gamma-GaSe in R3m, P substituting for Se (site 1 of 2), under +2% of biaxial strain in the (0001) plane, 1 in 14; MACE-MPA-0+D3(BJ) (machine-learned potential); substitution energy 1.12 eV
WSiC2 in P3m1, W-site Sb (site 1 of 2), 1 in 8; PBE (remark: doubtful: it includes the strain energy of another functional's geometry); substitution energy 2.90 eV
Ga3AsSb2 in P3m1, Sb-site Sn (site 1 of 2), 1 in 8; PET-OMAD-S (machine-learned potential); substitution energy 0.69 eV
Ti4AlGeC2 in P-6m2, Cd substituting for Al, under -1.2% of biaxial strain in the (0001) plane (on the ordered crystal's own axes), 1 in 4; PBE; substitution energy 0.89 eV
LaCu2InO4 in P-1, Hg substituting for In, 1 in 4; PBE (remark: doubtful: it relaxed to a cell whose proportions differ from the given one's by over 8%); substitution energy 2.85 eV
TaNbP2 in P-6m2, V substituting for Ta, 1 in 9; PBE; substitution energy 0.51 eV
Mg5ZnO6 in C2/m, O-site P (next to 4 Mg and 2 Zn), 1 in 12; r2SCAN; substitution energy 8.52 eV
InAl2P2As in P3m1, P-site Ge (next to 4 Al), 1 in 8; PBEsol; substitution energy 1.83 eV
GeSi4 in R-3m, Sb substituting for Si (site 3 of 4), 1 in 32; PBEsol; substitution energy 0.90 eV
Ga3Te2Se in C2/m, Ga-site Ge (next to 1 Ga, 2 Se and 1 Te), 1 in 18; PBE+D3(BJ); substitution energy 1.21 eV
WSeTe in P-6m2, Se-site Sb, 1 in 8; PBE (remark: doubtful: it includes the strain energy of another functional's geometry); substitution energy 1.94 eV
Ti2AlN MAX phase, Ti-site Sn, 1 in 16; PET-OMAD-S (machine-learned potential); substitution energy 3.96 eV
TaMo3N4 in P-6m2, Ti substituting for Ta, 1 in 4; PBEsol; substitution energy -1.10 eV
SiGe in Imm2, Ge-site N, under -1% of biaxial strain in the (001) plane ({100} on the underlying tetragonal axes), 1 in 16; PET-OMat-S (machine-learned potential); substitution energy 0.56 eV
LaB5C in P4mm, C-site Si, 1 in 4; LDA (remark: doubtful: it includes the strain energy of another functional's geometry); substitution energy 1.84 eV
Al4HfZrC5 in Cm, Hg substituting for Al (site 1 of 4), 1 in 12; r2SCAN; substitution energy 5.75 eV
W3Mo4 in R3m, Ta substituting for W (next to 4 Mo and 4 W), 1 in 12; PBEsol; substitution energy -0.49 eV
wurtzite ZnS in P6_3mc, S-site As, 1 in 18; PBEsol+D3(BJ) (remark: doubtful: it includes the strain energy of another functional's geometry); substitution energy 2.96 eV
MgZnSe2 in P3m1, Zn-site In, 1 in 9; PET-OMat-S (machine-learned potential); substitution energy 0.91 eV
BiAl3O6 in R3, Bi-site Sn, 1 in 4; PET-OMat-S (machine-learned potential); substitution energy 0.04 eV
AlP in Imm2, Te substituting for P, under +0.8% of biaxial strain in the (110) plane, 1 in 16; PBE; substitution energy 1.47 eV
PAsO4 in Pnma, P-site Ge, 1 in 8; PBE+D3(BJ); substitution energy 4.40 eV
MgScAlO4 in R3m, Al-site Sn, under +0.5% of biaxial strain in the (0001) plane (on the ordered crystal's own axes), 1 in 4; r2SCAN (remark: doubtful: it includes the strain energy of another functional's geometry); substitution energy 6.34 eV
GeSi3 in C2/m, Ge-site Al, 1 in 8; PBEsol; substitution energy 0.82 eV